According to r2SCAN+rVV10, the (100) Pd₃Zr surface (space group I4/mmm) (5.9 Å thin film) has an electronic density of states near the Fermi level (within about 0.2 eV) of 0.684 states/eV per atom.

At the GGA-PBEsol level, the (110) Pd₂LaGeSb surface (space group P4/nmm) (6.7 Å thin film) shows an electronic density of states near the Fermi level (within about 0.2 eV) of 0.797 states/eV per atom.

At the TASK level, the (010) surface of Hf6CN5 (space group Cmmm) (6.8 Å film) (remark: doubtful) shows an electronic density of states near the Fermi level (within about 0.2 eV) of 0.153 states/eV per atom.

According to HISS, the (110) surface of Co2ZnGe (space group P4/mmm) (10.0 Å film) has an electronic density of states near the Fermi level (within about 0.2 eV) of 0.383 states/eV per atom.

According to r2SCAN meta-GGA, the (112̄0) SnNi₂Zr surface (space group P6₃/mmc) (10.6 Å thin film) has an electronic density of states near the Fermi level (within about 0.2 eV) of 0.667 states/eV per atom.

At the HSE06 hybrid DFT level, a (111)-oriented film of Co₆Hf₂B (~9 Å thick, indexed on the ordered crystal's axes) shows an electronic density of states near the Fermi level (within about 0.2 eV) of 0.222 states/eV per atom, an electron spin polarization in an energy window around EF of -35.11 % and a maximum local spin moment of 1.655 μB.

At the DFT-LDA level, beta-U₂N₃ shows an electronic density of states near the Fermi level (within about 0.2 eV) of 1.277 states/eV per atom, an electron spin polarization in an energy window around EF of 50.16 % and a maximum local spin moment of 1.031 μB.

At the GGA-PBEsol level, the (010) AlCu₂Ba surface (space group Pmmn) (6.9 Å thin film) (remark: doubtful) shows an electronic density of states near the Fermi level (within about 0.2 eV) of 0.763 states/eV per atom.